Simulation summary

| compound | system | method | remark | normalized out-of-plane polarization P/P$_{bulk}$ in the middle of the film [%] |
|---|---|---|---|---|
| P4mm PbTiO$_3$(001) ferroelectric capacitor with SrO-terminated SrRuO$_3$(001) top and bottom electrodes in short circuit | single-domain TiO$_2$-terminated slab at -3% biaxial misfit strain, 17 cation layers thick, cubic perovskite SrRuO$_3$ constrained to the slab's in-plane lattice, abrupt contacts | r2SCAN+rVV10 | not checked against measurements; carriers spilled into the film in r2SCAN+rVV10, so barriers and fields reflect a pinned band edge, not the interface | 79 |
| short-circuited SrIrO$_3$(001)/wurtzite AlN(0001)/SrIrO$_3$(001) capacitor with IrO$_2$-terminated electrodes | 8 cation planes thick, cubic perovskite SrIrO3 strained to fit the film, single domain | r2SCAN+rVV10 | not checked against measurements; an electrode reconstructed; an interface reacted | 99 |
| a shorted capacitor of polar (Pca21) Hf0.5Zr0.5O2 (001) between Mo(110) electrodes | 8 cation planes thick, ordered alloy, bcc Mo strained to fit the film, abrupt single-domain model, polarization counted from cubic fluorite, with 1/6 O removed for each outermost cation at its top interface, polarized toward the top interface | r2SCAN+rVV10 | not checked against measurements | 99 |
| tetragonal P4mm BaTiO$_3$(001) ferroelectric capacitor with Pt(001) electrodes under short-circuit boundary conditions | 21 cation planes thick, ending in TiO2, fcc Pt strained to fit the film, abrupt single-domain model | r2SCAN+rVV10 | not checked against measurements; carriers spilled into the film in r2SCAN+rVV10, so barriers and fields reflect a pinned band edge, not the interface | 83 |
| MFM capacitor of tetragonal (P4mm) KNbO$_3$ (001) with its Co-terminated CoAl(001) top and bottom electrodes shorted | t$_{FE}$ = 17 cation layers, KO-terminated, CoAl (CsCl type) strained to the FE lattice, sharp interfaces, single domain | r2SCAN+rVV10 | not checked against measurements; carriers spilled into the film in r2SCAN+rVV10, so barriers and fields reflect a pinned band edge, not the interface | 72 |
| shorted FeCAP made of (001)-oriented Pca21 Hf$_{0.5}$Zr$_{0.5}$O$_2$ and W(110) electrodes | 8 cation planes thick, ordered alloy, bcc W strained to fit the film, single domain, polarization counted from cubic fluorite, with Si in place of all the outermost cations at its top interface, polarized toward the top interface | r2SCAN+rVV10 | not checked against measurements | 96 |
| shorted FeCAP made of (001)-oriented Pca21 HfO$_2$ and W(110) electrodes | 4-cation-layer film, bcc-W strained to the film lattice, abrupt monodomain model, polarization referenced to the cubic fluorite phase | r2SCAN+rVV10 | not checked against measurements; rough, as the film has no bulk-like middle | 112 |
| short-circuited WN/wz-AlN/WN heterostructure (N-terminated electrodes, all layers (0001)-oriented) | ferroelectric: 8 cation layers, single domain, electrodes: NiAs-type WN strained to the ferroelectric, interfaces: abrupt | r2SCAN+rVV10 | not checked against measurements; an electrode reconstructed | 100 |